Simulation summary

| Formula | Space group | Theory | Remark | Mixing energy relative to PtS and PdS in the P42/mmc structure [meV per atom] |
|---|---|---|---|---|
| Pt3PdS4 | No. 69 | HSE06 hybrid DFT | doubtful: it includes the strain energy of another functional's geometry | -0.071 |